DFT results

DFT-r2SCAN run on TlAl(SO4)2 (P-3m1) (remark: has imaginary modes) finished: most imaginary phonon frequency = -140 cm⁻¹, maximum phonon frequency = 1307 cm⁻¹
DFT-r2SCAN run on orthorhombic BaMoO₄ (Pnma) (remark: has imaginary modes) finished: most imaginary phonon frequency = -58 cm⁻¹, maximum phonon frequency = 939 cm⁻¹, highest longitudinal-optic mode frequency at the Brillouin zone centre = 939 cm⁻¹
DFT-r2SCAN run on B33 ZrPt (remark: has imaginary modes) finished: most imaginary phonon frequency = -19 cm⁻¹, maximum phonon frequency = 224 cm⁻¹
r2SCAN+U+rVV10 run on orthorhombic VOBr₂ (Immm) (remark: has imaginary modes) finished: most imaginary phonon frequency = -344 cm⁻¹, maximum phonon frequency = 858 cm⁻¹, highest longitudinal-optic mode frequency at the Brillouin zone centre = 658 cm⁻¹
DFT-r2SCAN run on tetragonal Hf₃TiO₈ (I-42m) (remark: has imaginary modes) finished: most imaginary phonon frequency = -23 cm⁻¹, maximum phonon frequency = 798 cm⁻¹, highest longitudinal-optic mode frequency at the Brillouin zone centre = 792 cm⁻¹
r2SCAN+U run on monoclinic Rb₂KVF₆ (C2/m) (remark: has imaginary modes) finished: most imaginary phonon frequency = -20 cm⁻¹, maximum phonon frequency = 570 cm⁻¹, highest longitudinal-optic mode frequency at the Brillouin zone centre = 570 cm⁻¹
DFT-r2SCAN run on rhombohedral HgMnS₂ (R-3m) (remark: has imaginary modes) finished: most imaginary phonon frequency = -17 cm⁻¹
DFT-r2SCAN run on BiInMoO6 (P-31c) (remark: has imaginary modes) finished: most imaginary phonon frequency = -125 cm⁻¹, maximum phonon frequency = 742 cm⁻¹
DFT-r2SCAN run on tetragonal K₂SrTa₂O₇ (I4/mmm) (remark: has imaginary modes) finished: most imaginary phonon frequency = -24 cm⁻¹, maximum phonon frequency = 912 cm⁻¹, highest longitudinal-optic mode frequency at the Brillouin zone centre = 821 cm⁻¹
r2SCAN+U run on orthorhombic Ba₃Cr₂SbO₉ (Ama2) (remark: has imaginary modes) finished: most imaginary phonon frequency = -160 cm⁻¹
r2SCAN+U run on cubic K₃CrF₆ (Fm-3m) (remark: has imaginary modes) finished: most imaginary phonon frequency = -93 cm⁻¹, maximum phonon frequency = 612 cm⁻¹, highest longitudinal-optic mode frequency at the Brillouin zone centre = 611 cm⁻¹
r2SCAN+U run on BaCaNiF6 (P-31c) (remark: has imaginary modes) finished: most imaginary phonon frequency = -29 cm⁻¹, maximum phonon frequency = 470 cm⁻¹, highest longitudinal-optic mode frequency at the Brillouin zone centre = 469 cm⁻¹